First-principles data

Within r²SCAN+rVV10, the reaction Hf* + PMe3(g) → Hf(PMe3)* at a top Hf atom (originally bonded to 6 F) on HfF4(100) (1.52 nm² cell) (remark: not checked against measurements) is found to have a reaction energy of the ligand's uptake of -1.80 eV.
The reaction Hf(CH3CN)* + CH3CN(g) → Hf(CH3CN)2* at a top Hf atom (originally bonded to already come out onto the surface, 6.3 Å from its site, and has 6 F) on F-covered monoclinic HfO2(-111), 18.3 F atoms/nm² (rebuilt surface geometry, in-plane cell area 1.31 nm²) was studied in HSE06-D3(BJ)//r²SCAN+rVV10 (remark: not checked against measurements; the surface has many rebuilt forms, and lower ones may exist; the surface is metastable, as it has a lower form), where its reaction energy of the ligand's uptake equals -1.65 eV.
The reaction Al(NMe2)* + F* + Ga(NMe2)3(g) → Al(NMe2)2* + GaF(NMe2)2(g) at a top Al atom (originally bonded to 3 F and 3 O) on fluorinated α-Al2O3(0001), with 10.2 F per nm² (in a rebuilt form of the surface, 1.37 nm² cell) was studied in RPBE//r²SCAN+rVV10 (remark: not checked against measurements; the starting site has a lower form; the surface has many rebuilt forms, and lower ones may exist), where its reaction energy of the ligand's uptake equals 0.20 eV.
Within rev-vdW-DF2//r²SCAN+rVV10, the reaction Ga(hfac)2* + F* + Hhfac(g) → Ga(hfac)3* + HF(g) at a top Ga atom (originally bonded to 5 F) on GaF3 in amorphous form (A = 1.39 nm² per surface cell) (remark: not checked against measurements; a state may be metastable; crowded by its periodic images; one site of one small amorphous model) is found to have a reaction energy of the ligand's uptake of 0.79 eV.